formula  space group  functional  harmonic heat capacity per volume at 298 K by PBEsol [MJ/(m³·K)]
Co2CrO6  C2/m, No. 12  derived from our DFT code (r2SCAN) and from harmonic phonons (PBEsol)  3.11
Ca2CoMnO6  R-3  derived from our DFT code (r2SCAN+U) and from harmonic phonons (PBEsol)  3.20
BaCuFeO5Sm  P4mm, No. 99  derived from VASP (r2SCAN) and from harmonic phonons (PBEsol)  2.68
MnN3Tb2  Immm, No. 71  derived from VASP (r2SCAN) and from harmonic phonons (PBEsol)  2.55
SmCo2B2  I4/mmm  derived from VASP (r2SCAN) and from harmonic phonons (PBEsol)  2.62
T′-phase CuEu2O4  -  derived from our DFT code (r2SCAN) and from harmonic phonons (PBEsol)  2.74
Li2UF6  P31m  derived from our DFT code (r2SCAN+U) and from harmonic phonons (PBEsol)  3.27